First-principles data

compound & system & theory & remark & result \\
\hline
gaseous LuBr⁻ & doublet, anion of: lutetium monobromide & ωB97X-D3(BJ) & more diffuse functions might bind the anion more & charge on the Lu atom from Hirshfeld population analysis (HPA) -0.60 e; charge on the Br atom from Hirshfeld population analysis (HPA) -0.40 e; integrated spin density on the Lu atom (Hirshfeld partitioning) 0.99; integrated spin density on the Br atom (Hirshfeld partitioning) 0.01 \\
Si(100)-(2×1), with one H on each dimer atom & reaction Si-H* + Si2H6 → Si-SiH3* + SiH4 (ligand exchange on a hydrogen-ended surface), 1.18 nm² cell & r2SCAN+rVV10 & not checked against measurements & E$_{ads}$ before reaction (negative = bound) -0.36 eV; ΔE from infinitely separated reactants to infinitely separated products -0.30 eV; ΔE$_{rxn}$ from separated reactants to products still adsorbed on the surface -0.46 eV; desorption energy of the gas-phase product 0.16 eV \\